Calculated properties

At the HSE06 hybrid DFT level, the complex formed by a N substitutional and the O interstitial in diamond cubic Si [Fd-3m] (charge 0, spin 1/2, about C1 symmetry, nucleus: Si with 4 Si at 2.35 to 2.36 Å, 3.74 Å from the atom with the most spin) (remark: the isotropic part lacks core polarization) shows an isotropic ²⁹Si hyperfine coupling a of -34.2 MHz and an axial ²⁹Si hyperfine coupling b (A∥ = a + 2b) of -4.09 MHz.